DFT results

r²SCAN gives Pd8Bi3P (space group Cm) (remark: doubtful: the cell and its end members may not have kept one structure) an energy of mixing from Pd2P and Pd2Bi in the Cmc21 structure of -12.43 meV/atom.